DFT results

Q: What does r²SCAN give for Al₀.₆₇Sc₀.₃₃N in the flat-layer P6_3/mmc-type hexagonal structure (planarity imposed), with Mg on 4.17% and Hf on 4.17% of cation sites (σ = 0, single SQS configuration, Al₂₈Sc₁₆Hf₂Mg₂N₄₈) (remark: not checked against measurements)?
A: The a-axis length is 3.465 Å and the lattice constant c is 4.321 Å.